First-principles data

## ZrHfO4 (Pc, No. 7), La_Hf–Ta_Hf pair, polar orthorhombic phase, Hf and Zr in alternate (001) planes, charge +1, spin 1/2, about C1 symmetry, nucleus: Hf with 7 O at 2.03 to 2.26 Å, 2.1 Å from the atom with the most spin
hybrid DFT (HSE06) results
remark: a lower, rearranged state exists; the isotropic part lacks core polarization
hafnium-177 hyperfine interaction tensor eigenvalue closest to zero: -23.8 MHz
intermediate-magnitude principal value of the ¹⁷⁷Hf hyperfine tensor: -25.5 MHz
¹⁷⁷Hf A-tensor eigenvalue of largest magnitude: -27.4 MHz

## BN (F-43m), vacancy of B next to interstitial H, charge -1, spin 1/2, about Cs symmetry, nucleus: N with 4 B at 1.56 to 1.58 Å, 2.43 Å from the atom with the most spin, mean of 2 alike
hybrid DFT (HSE06) results
nitrogen-14 hyperfine interaction tensor eigenvalue closest to zero: 5.06 MHz
principal component of A(¹⁴N) with the second-largest magnitude: 5.12 MHz
A(¹⁴N) principal value (largest in magnitude): 13.5 MHz
core contribution to A_iso(¹⁴N): -2.57 MHz

## SiO2(101) (α-cristobalite) with 4.9 F nm⁻², ligand transfer F* + PCl3 → Cl* + PFCl2, which hands Cl to a top Si atom (originally bonded to 3 O and 1 F), periodic surface cell, 1.63 nm² in area
transition-state theory on RPBE//r²SCAN+rVV10 results
remark: r2SCAN+rVV10 missed its lab check on barriers
log10 of the rate per empty site in s⁻¹ for gas-phase reactant at 1 Torr crossing the barrier at 150 °C: -29.0
log10 of the rate per empty site in s⁻¹ for gas-phase reactant at 1 Torr crossing the barrier at 250 °C: -23.2
log10 of the rate per empty site in s⁻¹ for gas-phase reactant at 1 Torr crossing the barrier at 350 °C: -19.3

## NH2/ZrN(100) adsorption system with a bare substrate, non-dissociative adsorption, θ = 0.73 nm⁻²
RPBE results
remark: the program warned about an electronic state
shortest N(adsorbate)-Zr(surface) bond length: 2.42 Å

## reaction MoCp(NO)* → Mo(Cp)* + NO* on Mo(111)
RPBE//rev-vdW-DF2 results
remark: only an estimate, as no saddle converged
forward barrier Ea,fwd, referenced to the adsorbed reactant: 0.37 eV

## 4H-SiC (P63mc), Ti on Si's site next to interstitial O, 4H polytype, charge +1, spin 1/2, on the quasi-cubic site of Si, about Cs symmetry, nucleus: Si with 4 C at 1.84 to 1.88 Å, 1.84 Å from the atom with the most spin, mean of 2 alike
hybrid DFT (HSE06) results
site spin magnetisation (Voronoi-cell integration): 0.003 electrons
l = 0 projected spin population in the atom's PAW sphere: -0.003 electrons
p contribution to the site's PAW-sphere spin magnetisation: -0.008 electrons
atomic d spin population ρd (PAW sphere): 0.009 electrons

## amorphous gallium zinc oxide with an atomic Ga:Zn ratio of 2:1, O atom (bonded to 1 Ga and 3 Zn; to 1 Ga and 2 Zn without the defect; 3.43 Å from the defect) at interstitial H (charge -1; as H on metal; nearest metals Ga at 1.6 Å, Zn at 2.1 Å, Ga at 2.3 Å, Ga at 2.9 Å and Ga at 3.1 Å)
HSE06 on r²SCAN geometries results
remark: such values missed their lab check; a learned potential made the glass; usually not the lowest form at this charge; includes a lasting rearrangement of the glass; the sign means little, as η is near 1
¹⁷O quadrupolar coupling constant C_Q: 3.48 MHz

## the Si vacancy on Si-terminated ThSi2-type LaSi2(101), top atoms shifted to the lowest form found in the cut's own cell
DFT-PBEsol results
remark: the same calculation in r2SCAN missed its lab check on pure metals' adatoms; this form of the face wouldn't be stable in equilibrium
migration barrier along [010]: 0.68 eV
diffusion activation energy Q = E_f + Em along [010], stoichiometric crystal at 300 °C: 0.95 eV

## adsorbate-free In2O3(111) (bixbyite), ligand transfer O* + COF2 → O-COF* + F*, which hands F to a top In atom (originally bonded to 5 O), periodic surface cell, 1.78 nm² in area
ωB97M-V//r²SCAN+rVV10 results
remark: not checked against measurements; a barrierless path may exist; a higher saddle may lie on the way; the saddle covers only a later part of the step
energy barrier from the adsorbed state: 0.10 eV
TS energy relative to separated reactants: -1.40 eV

## ZrO2(-111) (monoclinic, clean surface), F atom (bonded to C, and to Zr of the surface; F-C 1.49 Å, F-surface Zr 2.51 Å) of intact adsorbed hexafluorobutadiene, surface coverage 0.75 nm⁻²
PBEsol ΔSCF on r²SCAN+rVV10 geometries results
remark: its lab check passed, but had no case like this; at best metastable, as a reacted form is lower
F 1s BE (vs. E_vac of the adsorbate-free surface, one-point calibration to experiment): 690.69 eV

## amorphous In-Ga-Zn oxide (In:Ga:Zn = 3:1:1), In atom (bonded to 5 O; to 6 O without the defect; 2.94 Å from the defect) at an O vacancy holding two H (charge +2; as one H on metal and a hydroxyl; the missing O was bonded to 2 In and 1 Ga; nearest metals Ga at 1.7 Å, In at 2.3 Å, In at 2.9 Å, In at 3.3 Å and Zn at 3.4 Å)
DFT (r2SCAN) results
remark: not checked against measurements; a learned potential made the glass; includes a lasting rearrangement of the glass; without the cell's charged background, about 0.2 eV higher per unit of positive charge; with the core hole its sign may differ
initial-state contribution to the In 1s binding energy shift from the average over In atoms in the defect-free film: 0.55 eV
initial-state chemical shift of the In 1s XPS binding energy from the same atom's defect-free value: 0.24 eV

## Si2N2O (Cmc21), B on Si's site next to a vacancy of N, in its lowest form at each charge
hybrid DFT (HSE06) results
remark: the pair may not be bound; not checked against measurements
V_rel (q = -2, EF = VBM): 3.7 Å^3
defect relaxation volume in charge state -2 at EF = E_CBM: -14.9 Å^3
dΔE_f/dε for (001) in-plane biaxial strain (positive in tension), q = -2, εF = 0 at the VBM: -14 meV/%
strain coefficient of the formation energy for uniaxial stress along [100], tension positive, charge state q = -2, EF = VBM: -57 meV/%

## bare θ-TaN(0001), ending in Ta, ordered monolayer of the thiol C18H38S (R-SH → RS* + ½ H2, R = octadecyl), 4.48 molecules per nm², 1 per cell
r²SCAN+rVV10 on rev-vdW-DF2 geometries results
remark: not checked against measurements
bare-substrate work function: 5.25 eV

## amorphous In-Ga-Zn oxide (In:Ga:Zn = 2:3:1), Zn atom (bonded to 4 O at 1.85 to 2.13 Å), defect-free, quenched sample 8
LAK on r²SCAN geometries results
remark: such values missed their lab check; a learned potential made the glass
QCC C_Q for Zn-67: -33.7 MHz

## wurtzite BeO with 4.17% Zn on the cation sublattice, stress-free, one Be46Zn2O48 SQS, homogeneous ferroelectric reversal along the path through the layered-hexagonal nonpolar reference
DFT (r2SCAN) results
remark: the same calculation in r2SCAN+rVV10 missed its lab check; real films switch at far lower fields
Ec,int from the path's maximum slope, forward direction: 52.0 MV/cm
ideal coercive field from the steepest point of the switching energy profile, backward: 51.2 MV/cm

## Si2Cl6* → 2 SiCl3* over Cl-covered, Si-terminated CoSi2(111) at an Cl density of 8.1 nm⁻², slab area 1.12 × 10⁻¹⁴ cm² per cell
r²SCAN+rVV10//rev-vdW-DF2 results
remark: the same calculation in rev-vdW-DF2 missed its lab check on clean surfaces' barriers; the barrier may be too high, as the path starts above the reactants' lowest state; the layer rearranges into a higher form than its reference, and a lower one may exist; only an estimate, as no saddle converged; further bonds break past the saddle
transition-state energy referenced to the vapour-phase reactant: 5.78 eV

## cubic Y2O3 (Ia-3), Al on Y's site next to Zr on Y's site, charge 0, spin 1/2, on the Y site with 6 O at a mean 2.28 Å and the Y site with 6 O at a mean 2.28 Å, about C1 symmetry
PBEsol on HSE06 geometries results
total spin population on the Al atoms: 0.01 electrons
total spin population on the O atoms: 0.39 electrons
total spin population on the Y atoms: 0.60 electrons
total spin population on the Zr atoms: 0.00 electrons

## monoclinic HfO2 (P21/c), Al on Hf's site next to Si on Hf's site, charge 0, spin 1/2, about C1 symmetry, nucleus: O with 4 Hf at 2.14 to 2.32 Å, 2.49 Å from the atom with the most spin
hybrid DFT (HSE06) results
remark: a lower, rearranged state exists
¹⁷O isotropic hyperfine coupling constant: -14.3 MHz
uniaxial hyperfine constant b of the oxygen-17 nucleus (A∥ = a + 2b): -7.06 MHz
¹⁷O NQCC: -0.80 MHz
η_EFG: 0.39
site spin magnetisation (Voronoi-cell integration): 0.039 electrons
l = 0 projected spin population in the atom's PAW sphere: 0.002 electrons

## amorphous InGaZnO4 with 6.0 oxygen atoms per nm² of its clean surface exchanged for chlorine at 2 Cl per O, removal of one surface atom as GaCl3(g), periodic surface cell, 1.16 nm² in area
r²SCAN+rVV10 results
remark: not checked against measurements; a rebuilt layer, which a real surface needn't reach; an upper bound; one patch of a glass that a learned potential made
removal energy of the most easily removed site found, with surface species providing any ligands: 0.85 eV

## gas-phase abstraction Cu(P(CH3)3)(acac) + CH3 → Cu(CH3C(O)CHC(CH2)O)(P(CH3)3) + CH4, acac: acetylacetonate
PBE0-D3(BJ)//ωB97X-D3(BJ) results
remark: the same calculation in ωB97M-V missed its lab check on transition metals' reaction enthalpies
ΔH_rxn at 298 K: -46.4 kJ mol⁻¹

## product complex of the gas-phase silylation Pt(CH3)2(cod) + Si2Cl6 → Pt(SiCl3)(CH3)(cod) + SiCl3CH3, singlet; cod: 1,5-cyclooctadiene
ωB97X-D3(BJ) results
S − S(separated reactants) at 298 K and 1 bar: -169.4 J/(mol K)
C–Si bond length (additional bond between the reactants): 2.94 Å
Mayer bond order of the additional C–Si bond between the two reactants: 0.12
q_Hirshfeld (first reactant fragment): 0.17 e

## O_3≡Si• dangling-bond centre near the interface of nitrided SiO2 on Si0.75Ge0.25(110) strained to Si, 6.1 Å into the amorphous SiO2 from interface 1, total charge 0, reaction: Si• + HF → Si-F + H
LC-ωPBE + transition-state theory with a kT/h prefactor results
remark: one path at one site in one model; the released atom ends up bonded, not free; not checked against measurements
common logarithm of the zero-point-corrected back-reaction rate in s⁻¹ at 125 °C: -19.2
common logarithm of the zero-point-corrected back-reaction rate in s⁻¹ at 400 °C: -5.8

## β-Si3N4(0001) terminated by 6.0 NH2 and 6.0 NH per nm², dosed with 2.7 HCl per nm², one impact of a neutral 50 eV Ar atom, incident along the normal, on a line that passes 1.67 Å from Cl 1.9 Å above the top and 1.51 Å from H 0.5 Å above the top, slab at 0 K, depths below the host's highest atom, negative above it
r²SCAN molecular dynamics results
remark: one trajectory, not a mean
slab KE at t = 26.7 fs: 4.72 eV
slab KE at t = 31.2 fs: 5.01 eV
slab KE at t = 42.1 fs: 8.78 eV
slab KE at t = 62.7 fs: 17.51 eV
slab KE at t = 146.9 fs: 11.50 eV
slab KE at t = 268.5 fs: 9.87 eV

## wurtzite AlN (P63mc, No. 186), S_N–Zn_Al pair, charge +1, spin 1/2, about Cs symmetry, nucleus: N with 3 Al at 1.85 to 1.89 Å and 1 Zn at 1.91 Å, 3.36 Å from the atom with the most spin, mean of 2 alike
r²SCAN on HSE06 geometries results
CQ(¹⁴N): 1.15 MHz
site spin magnetisation (Voronoi-cell integration): 0.063 electrons